Calculated properties

Crystal & Space group & System & Functional & Ead of O using RPBE [eV] & *OH adsorption energy ΔE from RPBE [eV] & RPBE adsorption energy of O relative to that of OH [eV] \\
\hline
Sc5SiTe4 & I4/m, tetragonal & (001) slab & RPBE & -1.31 & -1.19 & -0.13 \\